First-principles data

crystal, space group, case, theory, remark, result
trigonal C8Nb3Si5, P3m1, -, PET-MAD-S 1.6 (machine-learned potential), -, shear modulus (VRH average) 101.1 GPa; Young's modulus (Voigt–Reuss–Hill average) 259.8 GPa; elastic stiffness coefficient c11 362.1 GPa; elastic stiffness coefficient c12 76.93 GPa; elastic stiffness coefficient c13 139.1 GPa; elastic stiffness coefficient c33 391.6 GPa
orthorhombic palladium tin germanide Pd7SnGe2, Fmmm, "Pt dopant on a Pd site (Pt_Pd) (11-fold site), 1 out of 21", GGA-PBEsol, -, density of states within about 0.4 eV of the Fermi energy 0.325 states/eV per atom
ZnInNO, Pca21, "neutral In vacancy, 32-atom cell, from the pure elements", r²SCAN, -, energy of formation 6.0 eV
orthorhombic Ag3SiTe4, Pmn2_1, "neutral Si monovacancy (V_Si), 32-atom cell, chemical potentials of the pure elements", HSE, doubtful: it includes the strain energy of another functional's geometry, energy of formation 2.1 eV
Y2Au, Pnma, "Pd substituting for Au, 1 in 8", SevenNet-l3i5 (machine-learned potential), -, substitutional energy 0.1 eV
tetragonal hafnium tantalum germanide Hf2TaGe2, P4/mbm, "neutral Ge monovacancy (V_Ge), 30-atom simulation cell", BLYP, -, density of states within about 0.4 eV of the Fermi energy 0.578 states/eV per atom
orthorhombic AlLiO6Si2, C222, "neutral O monovacancy (V_O) (2-fold site), 40-atom simulation cell", HSE, -, calculated width of the largest electronic gap close to E_F 6.130 eV; calculated highest occupied to lowest unoccupied eigenvalue gap 6.130 eV
rhombohedral zirconium cobalt boride ZrCo3B2, R-3m, "Ti dopant on a Zr site (Ti_Zr) (site 1 of 2), 1 out of 6", GGA-PBEsol, -, substitutional energy 0.2 eV
MgHfO3, R-3, "(10-11) surface, 4.4 Å film", HSE, -, "calculated direct gap E_g,dir 5.407 eV"
monoclinic intermetallic Pt4Au, C2/m, -, HISS, -, density of states within about 0.4 eV of the Fermi energy 0.820 states/eV per atom
Mo5CuAl2, P-4m2, "neutral Mo vacancy (next to 4 Al, 2 Cu and 8 Mo), 32-atom cell", r²SCAN, -, average displacement of first-nearest-neighbor atoms away from the defect site -0.013 angstrom; largest displacement of a host atom 0.123 angstrom
monoclinic intermetallic YPd6Cu6, C2/m, "neutral Pd-on-Cu antisite defect (Pd_Cu) (site 2 of 2), 26-atom cell, chemical potentials of the pure elements", r²SCAN, -, energy of formation 0.1 eV